First-principles data

* B2O4Zn (C2/c, #15), La_Zn center: the study of a defect in HSE06 (on r2SCAN's structures) La donor level below the conduction band minimum (HSE06) 0.84 eV, defect acceptor charge transition level (CTL) relative to E_V from the HSE06 hybrid functional 5.94 eV, deepest defect energy level above the VBM or below the CBM, whichever is closer (DFT-HSE06) 0.84 eV
* CaO3Sr2 (P-3m1, #164), La_Sr center: a hydrogen-like model (on r2SCAN+rVV10's band mass) (remark: a hydrogen-like estimate) La donor level below the conduction band minimum (HSE06) 0.03 eV, deepest defect energy level above the VBM or below the CBM, whichever is closer (DFT-HSE06) 0.03 eV